Calculated properties

With DFT-r2SCAN, we obtain for hexagonal LaRhGa (P-62m) a calculated energy band gap of 0.00 eV.
With DFT-r2SCAN, we obtain for orthorhombic MgPd₂Si (Cmcm) a C11 of 122 GPa, a C12 of 101 GPa, a C13 of 100 GPa, a C22 of 166 GPa, a C23 of 84.7 GPa and a C33 of 273 GPa.
With r²SCAN+rVV10 shifted to the HSE06 gap, we obtain for Sr6Se5 (C2/m) a n(589 nm) at 33° from c of 1.94, a refractive index at 589 nm for light polarized along b of 2.22 and an index of refraction at 589 nm along a principal axis tilted 14° from a of 2.29.
With r²SCAN+rVV10, we obtain for monoclinic Ge(BF₄)₂ (C2/m) (remark: elastically unstable) a theoretical density of 3.40 g/cm^3.
Calculations on MgCrTi(PO4)3 (R3c) with r²SCAN+U shifted to the HSE06 gap yield a long-wavelength index of refraction of 1.77, a high-frequency relative permittivity of 3.12, a refractive index at 589 nm of 1.80, a Δn (long-wavelength limit) of 0.021, an optical birefringence at 589 nm of 0.022 and an Abbe's number of 30.
Calculations on triclinic SrIn₂CrF₈ (P-1) with r²SCAN+U yield a ⟨q_Bader⟩(Sr) of 1.73 e, a ⟨q_Bader⟩(In) of 1.54 e, a ⟨q_Bader⟩(Cr) of 1.56 e and a ⟨q_Bader⟩(F) of -0.80 e.
With DFT-r2SCAN, we obtain for tetragonal Y₅CoRh₄ (P4/mmm) a ρλ along the worst axis of 23.3 ×10⁻¹⁶ Ω m² and a degree of transport spin polarisation of 24 %.
With r²SCAN+rVV10, we obtain for Y6C2Bi3 (I4/mmm) a L* of 69, an a* value of -2, a b* value of 0.00 and a chroma in the CIE L*a*b* colour space of 2.
Calculations on trigonal PtRh₂Te₆ (P-31m) with r²SCAN+rVV10 yield a Te 5p PDOS per atom integrated over occupied states of 4.1 and a DOS-weighted average of E − EF over occupied Te 5p states of -3.31 eV.
Calculations on trigonal CsTmMo₂O₈ (P-3m1) with DFT-r2SCAN yield an electron effective mass in the ab plane of 1.2 m0 and a c-axis electron effective mass of 4.3 m0.
Calculations on SrCaZn2F8 (I-4) with r²SCAN + spin-orbit coupling yield a VB spin splitting of 0.00 meV and a spin-splitting energy ΔE (CB) of 0.00 meV.
With DFT-r2SCAN, we obtain for 4H-barium rhodate an ε1 at 633 nm of 6.2 and an Im(ε) at 633 nm of 2.5.
With DFT-r2SCAN, we obtain for tetragonal VPd₄Al (P4/mmm) a Fermi-level density of states of 0.62 per eV per atom.
With DFT-HSE06, we obtain for monoclinic Rb₃AmO₄ (P2/c) a calculated Eg (direct) of 2.21 eV.
Calculations on Rb2InNpO6 (Fm-3m) with DFT-r2SCAN yield a volume of 15.0 Å³/atom.
Calculations on monoclinic K₂CeYO₄ (P2/m) with r²SCAN+U yield an E_form of -3.02 eV per atom.